Calculated properties

With r2SCAN + Boltzmann transport with a constant mean free path, we obtain for MnP-type PdSi (Pnma) (at the r2SCAN equilibrium geometry, lattice constants ordered b < a < c) (remark: not checked against measurements) an orbital magnetoresistance with the field perpendicular to the current (three-axis average, field × mean free path = 100 T nm) of 1.4 %, an orbital magnetoresistance with the field perpendicular to the current (three-axis average, field × mean free path = 1000 T nm) of 31 %, an orbital magnetoresistance with field parallel to current (average of three axes, B times mean free path = 100 T nm) of 0.51 % and an orbital magnetoresistance with field parallel to current (average of three axes, B times mean free path = 1000 T nm) of 11 %. Calculations on FeSi-type AlPd (relaxed using the r2SCAN functional) with r2SCAN + spin-orbit coupling + Boltzmann transport with a constant mean free path (remark: not checked against measurements) yield an orbital magnetoresistance with the field perpendicular to the current (three-axis average, field × mean free path = 100 T nm) of 2.3 %, an orbital magnetoresistance with the field perpendicular to the current (three-axis average, field × mean free path = 1000 T nm) of 72 %, an orbital magnetoresistance with field parallel to current (average of three axes, B times mean free path = 100 T nm) of 0.59 % and an orbital magnetoresistance with field parallel to current (average of three axes, B times mean free path = 1000 T nm) of 10 %. With r2SCAN + Boltzmann transport with a constant mean free path, we obtain for orthorhombic Hf3As2 (Pnma) (structure optimized with r2SCAN, axes chosen so that a > c > b) (remark: not checked against measurements) an orbital magnetoresistance with the field perpendicular to the current (three-axis average, field × mean free path = 100 T nm) of 2.8 %, an orbital magnetoresistance with the field perpendicular to the current (three-axis average, field × mean free path = 1000 T nm) of 53 %, an orbital magnetoresistance with field parallel to current (average of three axes, B times mean free path = 100 T nm) of 1.3 % and an orbital magnetoresistance with field parallel to current (average of three axes, B times mean free path = 1000 T nm) of 19 %. Calculations on antiperovskite InLa3C (relaxed using the r2SCAN functional) with PBEsol + Boltzmann transport with a constant mean free path (remark: not checked against measurements) yield an orbital magnetoresistance with the field perpendicular to the current (three-axis average, field × mean free path = 100 T nm) of 3.8 %, an orbital magnetoresistance with the field perpendicular to the current (three-axis average, field × mean free path = 1000 T nm) of 77 %, an orbital magnetoresistance with field parallel to current (average of three axes, B times mean free path = 100 T nm) of 1.8 % and an orbital magnetoresistance with field parallel to current (average of three axes, B times mean free path = 1000 T nm) of 18 %. Calculations on ZrAl3-type InPd3 (relaxed using the r2SCAN functional) with PBEsol + Boltzmann transport with a constant mean free path (remark: not checked against measurements) yield an orbital magnetoresistance with the field perpendicular to the current (three-axis average, field × mean free path = 100 T nm) of 3.1 %, an orbital magnetoresistance with the field perpendicular to the current (three-axis average, field × mean free path = 1000 T nm) of 81 %, an orbital magnetoresistance with field parallel to current (average of three axes, B times mean free path = 100 T nm) of 1.8 % and an orbital magnetoresistance with field parallel to current (average of three axes, B times mean free path = 1000 T nm) of 46 %. Calculations on orthorhombic HfSb (Cmcm) (r2SCAN-optimized geometry with lattice parameters a < b < c) with PBEsol + Boltzmann transport with a constant mean free path (remark: not checked against measurements) yield an orbital magnetoresistance with the field perpendicular to the current (three-axis average, field × mean free path = 100 T nm) of 1.3 %, an orbital magnetoresistance with the field perpendicular to the current (three-axis average, field × mean free path = 1000 T nm) of 36 %, an orbital magnetoresistance with field parallel to current (average of three axes, B times mean free path = 100 T nm) of 0.39 % and an orbital magnetoresistance with field parallel to current (average of three axes, B times mean free path = 1000 T nm) of 9.3 %. Calculations on tetragonal Ni4LuP2 (P4_2/mnm) (relaxed using the r2SCAN functional) with r2SCAN + Boltzmann transport with a constant mean free path (remark: not checked against measurements) yield an orbital magnetoresistance with the field perpendicular to the current (three-axis average, field × mean free path = 100 T nm) of 3.5 %, an orbital magnetoresistance with the field perpendicular to the current (three-axis average, field × mean free path = 1000 T nm) of 65 %, an orbital magnetoresistance with field parallel to current (average of three axes, B times mean free path = 100 T nm) of 1.6 % and an orbital magnetoresistance with field parallel to current (average of three axes, B times mean free path = 1000 T nm) of 24 %. With HSE06 + Boltzmann transport with a constant mean free path, we obtain for triclinic IrTe2 (r2SCAN-optimized geometry with lattice parameters a < b < c) (remark: not checked against measurements; without dispersion, so weakly bound layers or chains may lie too far apart) an orbital magnetoresistance with the field perpendicular to the current (three-axis average, field × mean free path = 100 T nm) of 2.9 %, an orbital magnetoresistance with the field perpendicular to the current (three-axis average, field × mean free path = 1000 T nm) of 71 %, an orbital magnetoresistance with field parallel to current (average of three axes, B times mean free path = 100 T nm) of 1.6 % and an orbital magnetoresistance with field parallel to current (average of three axes, B times mean free path = 1000 T nm) of 30 %. Calculations on LaPdHg (P-62m) (r2SCAN structure) with LAK + Boltzmann transport with a constant mean free path (remark: not checked against measurements) yield an orbital magnetoresistance with the field perpendicular to the current (three-axis average, field × mean free path = 100 T nm) of 2.8 %, an orbital magnetoresistance with the field perpendicular to the current (three-axis average, field × mean free path = 1000 T nm) of 66 %, an orbital magnetoresistance with field parallel to current (average of three axes, B times mean free path = 100 T nm) of 1.2 % and an orbital magnetoresistance with field parallel to current (average of three axes, B times mean free path = 1000 T nm) of 25 %. With r2SCAN + spin-orbit coupling + Boltzmann transport with a constant mean free path, we obtain for LaIrAs (I41md) (r2SCAN structure) (remark: not checked against measurements) an orbital magnetoresistance with the field perpendicular to the current (three-axis average, field × mean free path = 100 T nm) of 2.0 %, an orbital magnetoresistance with the field perpendicular to the current (three-axis average, field × mean free path = 1000 T nm) of 48 %, an orbital magnetoresistance with field parallel to current (average of three axes, B times mean free path = 100 T nm) of 0.52 % and an orbital magnetoresistance with field parallel to current (average of three axes, B times mean free path = 1000 T nm) of 10 %. Calculations on tetragonal Cu2KSe2 (I4/mmm) (relaxed using the r2SCAN functional) with r2SCAN + spin-orbit coupling + Boltzmann transport with a constant mean free path (remark: not checked against measurements) yield an orbital magnetoresistance with the field perpendicular to the current (three-axis average, field × mean free path = 100 T nm) of 0.91 %, an orbital magnetoresistance with the field perpendicular to the current (three-axis average, field × mean free path = 1000 T nm) of 41 %, an orbital magnetoresistance with field parallel to current (average of three axes, B times mean free path = 100 T nm) of 0.23 % and an orbital magnetoresistance with field parallel to current (average of three axes, B times mean free path = 1000 T nm) of 4.2 %. Calculations on tetragonal InCu2Y2 (P4/mbm) (relaxed using the r2SCAN functional) with r2SCAN + Boltzmann transport with a constant mean free path (remark: not checked against measurements) yield an orbital magnetoresistance with the field perpendicular to the current (three-axis average, field × mean free path = 100 T nm) of 3.0 %, an orbital magnetoresistance with the field perpendicular to the current (three-axis average, field × mean free path = 1000 T nm) of 45 %, an orbital magnetoresistance with field parallel to current (average of three axes, B times mean free path = 100 T nm) of 1.2 % and an orbital magnetoresistance with field parallel to current (average of three axes, B times mean free path = 1000 T nm) of 16 %.